First-principles data

Q: What does DFT (PBE) give for a neutral O vacancy (site 1 of 3) in theta-Al2O3 [C2/m] (30-atom cell, O-rich)?
A: The formation energy E$_{f}$ is 6.45 eV.

Task: estimate the revPBE result for neutral V$_\text{S}$ (site 3 of 5) in a sheet of W$_{2}$MoS$_{5}$Se (27-atom supercell, elemental reference states) (remark: doubtful: it includes the strain energy of another functional's geometry).
Answer: formation energy E$_{f}$ 2.71 eV